## FeMo2O8(O2) (P-1)
r2SCAN+rVV10 results
hole DOS mass mdh: 10 mₑ
VB effective density of states at 300 K: 8.1e+20 per cm³
energy separation to the next valence band of the same spin: 0.03 eV